{"formula": "Mo1 V5", "sg": "P-3m1", "case": "+2.4% biaxial strain parallel to (0001), zero out-of-plane strain", "xc": "HISS", "remark": "doubtful: it relaxed to a cell whose proportions differ from the given one's by over 8%", "calculated band gap [eV]": 0.0}
{"formula": "ordered BaSrTiTe1.5Se2.5", "sg": "P1", "xc": "HSE06", "calculated band gap [eV]": 2.5}
{"formula": "Ag1 Cd1 Cu1 Si1 Te4", "sg": "I-4", "xc": "HSEsol", "calculated band gap [eV]": 1.2}
{"formula": "La1 O9 Sc5", "sg": "Cm", "case": "-1.6% [010] uniaxial strain", "xc": "HSE06", "calculated band gap [eV]": 4.7}
{"formula": "ordered K0.5Li2.5Bi", "sg": "P3m1", "xc": "PBEsol+D3(BJ)", "remark": "doubtful: the gap is so narrow that the bands may be crossed or inverted", "calculated band gap [eV]": 0.1}
{"formula": "Cl6 W1", "sg": "R-3", "case": "under 4 GPa", "xc": "revM11", "calculated band gap [eV]": 7.2}
{"formula": "Ag1 Cu1 Rh1 Ta1", "sg": "F-43m", "xc": "HISS", "calculated band gap [eV]": 0.0}
{"formula": "F6 Li1 V1", "sg": "C2/m", "xc": "HSE06", "calculated band gap [eV]": 4.9}